Compound	Symmetry	System	Theory	Cell volume per atom [Å3/atom]
Ga2Al2N2AsP	P2	-	r²SCAN	16
In3AlN4	R3m	-2% biaxial strain in the (10-10) plane	GGA-PBEsol	14